Computed values

| Crystal | Symmetry | Functional | Volume per atom [Å³/atom] |
|---|---|---|---|
| ScHBrI | R3m, #160 | r2SCAN+D3(BJ) | 21.5 |